Calculations on Sb_{C} in dimolybdenum carbide (Pbcn) (chemical potentials bounded by the elemental phases or spontaneous vacancy formation, competing compounds not considered) with RPBE on r2SCAN geometries (remark: not checked against measurements) yield a solution energy of Sb under Mo-rich conditions, relative to bulk Sb of 6.59 eV and a solution energy of Sb under C-rich conditions, relative to bulk Sb of 7.14 eV.
Calculations on perovskite SrZrO3 with 1 In and 1 Ta both substituting for Zr per 8 formula units (lowest-energy configuration found, zero stress, space group P-1, pseudocubic axes with a ≤ b ≤ c) with GGA-PBEsol (remark: not checked against measurements) yield an a-axis length of 4.070 Å, a cell parameter along the b axis of 4.081 Å, a unit-cell edge length c of 4.093 Å, a cell volume divided by the number of formula units of 67.99 Å³, a mean octahedron–anion–octahedron bond angle of 155.3 ° and a largest deviation of α, β or γ from 90° of 0.5 °.
With RPBE//rev-vdW-DF2, we obtain for SiHCl3 adsorbed at 1.3 iPr-amd nm⁻² precoverage on the Si-terminated CoSi2(111) surface (1.49 nm² cell, iPr-amd: N,N'-diisopropylacetamidinate) (remark: the same calculation in rev-vdW-DF2 missed its lab check on clean surfaces) an adsorption energy, with more negative values meaning stronger binding of 0.25 eV.
With ωB97M-V//r2SCAN+rVV10, we obtain for W(NtBu)2(NMe2)2 adsorbed on bare GaN(10-10) (adsorbed without dissociation, 0.55/nm²) (remark: not checked against measurements) an E_ad (negative values indicate attraction to the surface) of -4.51 eV.
With PBE0-D3(BJ)/SMD//B3LYP-D4 with 12 explicit outer waters, we obtain for the conversion of aqueous [Cr(NO3)(H2O)5]²⁺ to [Cr(NO3)2(H2O)4]⁺ by uptake of NO3⁻ and loss of H2O (ligand, in any protonation state: nitrate) (remark: the same calculation in ωB97M-V/SMD missed its lab check; the method's mean absolute error on like measurements is 3.3 log units) a base-10 logarithm of the binding constant K at 25 °C of 2.8.
With LAK with a full core hole on r2SCAN geometries, we obtain for an O atom (of a hydroxyl; neighbours Ga at 1.87 Å (which has 4 O), Zn at 2.10 Å (5 O); H at 0.985 Å; 0.98 Å from the defect) at interstitial H (charge +1; as a hydroxyl; nearest metals Ga at 2.4 Å, Ga at 2.8 Å, Ga at 2.8 Å, Zn at 2.8 Å and Ga at 2.9 Å) in amorphous In-Ga-Zn oxide (In:Ga:Zn = 1:2:1) (1 eV broadening, energy scale calibrated to ZnO's measured peak) (remark: not checked against measurements; a learned potential made the glass; includes a lasting rearrangement of the glass) an O K-edge absorption cross section at the 1st of 2 peaks of 1.17 Mb and a X-ray absorption cross-section σ at the 2nd of 2 O K-edge peaks of 0.49 Mb.
With HISS, we obtain for Al on Ga's site next to interstitial F in InGaZnO4 (P2/m) (with its cations ordered, net spin 2 μB at charge +1 and 1 μB at charge 0) (remark: the same atoms are lower as another defect; this method missed its lab check) an E(0/+) - E_VBM of 0.92 eV and an E_CBM - E(0/+) of 3.13 eV.
With r2SCAN+rVV10//rev-vdW-DF2, we obtain for the reaction Al(CH3)ClF* → Al(CH3)Cl* + F* on Al-terminated D023-ZrAl3(110) (remark: this method puts whole depositions too far uphill) an energy change of the surface reaction, each species adsorbed on its own of 0.30 eV.